{"formula": "CaLaRh2", "sg": "No. 225", "xc": "DFT (PBEsol)", "elastic constant C44 [GPa]": 17.91, "Drude plasma energy (mean over directions) [eV]": 4.760, "resistivity times mean free path, ρλ (mean over directions) [10⁻¹⁶ Ω m²]": 13.46, "Poisson's ratio (Hill average)": 0.417, "longitudinal speed of sound in a polycrystal [km/s]": 3.773, "transverse speed of sound in a polycrystal [km/s]": 1.426}
{"formula": "ordered MoOBr0.5Cl3.5", "sg": "No. 1", "xc": "HSE06+D3(BJ)", "volume [Å³ per atom]": 24}
{"formula": "Ta4N3", "sg": "No. 139", "case": "+2.4% strain applied along the [001] axis", "xc": "hybrid DFT (HSE06)", "density of states within about 0.2 eV of the Fermi level [states/eV per atom]": 0.228, "energy relative to the unstrained cell [meV/atom]": 11.73, "uniaxial stress, positive in tension [GPa]": 12.73}
{"formula": "sodium fluoride", "sg": "No. 194", "xc": "PBE0", "calculated smallest direct gap [eV]": 8.424, "experiment": "NaF (NaCl structure, Fm-3m): band gap 12.0 eV (approximate value)"}
{"formula": "RbYIn2Br6", "sg": "R3", "xc": "DFT (r2SCAN)", "energy of formation [eV per atom]": -1.7}
{"formula": "Mg2TiSn", "sg": "No. 123", "xc": "hybrid DFT (HSE06)", "volume [Å³ per atom]": 20}
{"formula": "TaNbPd3", "sg": "No. 63", "xc": "DFT (PBEsol)", "density of states within about 0.2 eV of the Fermi level [states/eV per atom]": 0.673, "shear modulus (Hill average) [GPa]": 79.40, "Young's modulus (Hill average) [GPa]": 211.7, "Poisson's ratio (Hill average)": 0.333, "longitudinal speed of sound in a polycrystal [km/s]": 5.004, "transverse speed of sound in a polycrystal [km/s]": 2.503}
{"formula": "YScV2O8", "sg": "No. 119", "xc": "DFT (LDA)", "volume [Å³ per atom]": 12}
{"formula": "OsRuP4", "sg": "No. 10", "xc": "DFT (PBEsol)", "remark": "doubtful", "mean electronic relative permittivity": 18.64, "mean lattice thermal conductivity at 300 K [W/(m K)]": 39.92, "mean lattice thermal conductivity at 300 K with a single isotope of each element [W/(m K)]": 41.83, "long-wavelength refractive index (mean over directions)": 4.317}
{"formula": "Cs2KIn2I5", "sg": "No. 12", "xc": "DFT (PBEsol)", "hole mass (harmonic mean over directions) [m_e]": 1.868, "energy of mixing from Cs3In2I5 and K3In2I5 in the C2/m structure [meV/atom]": 1.602, "highest zone-centre vibration of the computed cell [cm⁻¹]": 106.4}
{"formula": "YZrSb", "sg": "No. 129", "xc": "hybrid DFT (HSE06)", "elastic constant C33 [GPa]": 170.1, "elastic constant C44 [GPa]": 49.15, "Poisson's ratio (Hill average)": 0.286}
{"formula": "NbRuCu4", "sg": "F-43m", "xc": "DFT (PBEsol)", "energy of formation [eV per atom]": 0.0}
{"formula": "In2Sc3N5", "sg": "R3m", "xc": "MACE-MPA-0 (machine-learned potential)", "shear modulus (Hill average) [GPa]": 41.79, "Young's modulus (Hill average) [GPa]": 112.6, "elastic constant C11 [GPa]": 200.6, "elastic constant C12 [GPa]": 100.5, "elastic constant C13 [GPa]": 81.88, "elastic constant C33 [GPa]": 179.7}
{"formula": "CaTiPt2Al", "sg": "I-4m2", "xc": "PBEsol+SOC", "remark": "doubtful: it includes the strain energy of another functional's geometry", "energy of formation [eV per atom]": -0.9}
{"formula": "TaMo2SiC4", "sg": "P3m1", "xc": "SevenNet-l3i5 (machine-learned potential)", "remark": "doubtful: it relaxed to a cell whose proportions differ from the given one's by over 8%", "energy of formation [eV per atom]": 0.2}
{"formula": "Ba2BeN2", "sg": "No. 139", "case": "-0.75% strain applied along the [100] axis", "xc": "DD-RSH-CAM+SOC", "calculated band gap [eV]": 2.1}